Calculated properties

β-NiC$_2$O$_4$
functional: a test of r2SCAN+U's magnetic order (no splitting calculated)
remark: not an altermagnet
mean AM spin splitting at the HSE06 level: 0.000 eV

YFeO3 [R-3c]
functional: HSE06
mean AM spin splitting at the HSE06 level: 0.021 eV

GeV4Te4S4 [F-43m]
functional: a test of r2SCAN's magnetic order (no splitting calculated)
remark: not an altermagnet
mean AM spin splitting at the HSE06 level: 0.000 eV

MnGa$_4$O$_8$ [#12]
functional: a test of r2SCAN's magnetic order (no splitting calculated)
remark: not an altermagnet
mean AM spin splitting at the HSE06 level: 0.000 eV

Ba$_2$V$_2$O$_7$ [#2]
functional: a test of r2SCAN+U's magnetic order (no splitting calculated)
remark: not an altermagnet
mean AM spin splitting at the HSE06 level: 0.000 eV

ZrVF6 [Fm-3m]
functional: a test of r2SCAN+U's magnetic order (no splitting calculated)
remark: not an altermagnet
mean AM spin splitting at the HSE06 level: 0.000 eV

Cu$_5$FeO$_8$ [#2]
functional: a test of r2SCAN+U's magnetic order (no splitting calculated)
remark: not an altermagnet
mean AM spin splitting at the HSE06 level: 0.000 eV

V3MoO6 [R3]
functional: a test of r2SCAN+U's magnetic order (no splitting calculated)
remark: not an altermagnet
mean AM spin splitting at the HSE06 level: 0.000 eV